ωB97X-D3(BJ) predicts that gaseous TaCl5(C2H4)⁻ (doublet, anion of: pentachloro(ethylene)tantalum) has a zero-point vibrational energy (ZPVE) of 1.653 eV.
ωB97X-D3(BJ) gives gaseous InBr3(SMe2)⁻ (doublet, anion of: tribromo(dimethyl sulfide)indium) a zero-point vibrational energy (ZPVE) of 2.175 eV.